We ran mTASK on Al2Ga2HgMgS6Se2 (P1, #1) (remark: doubtful) and found that its hole mass (harmonic mean over directions) is 0.670 m_e.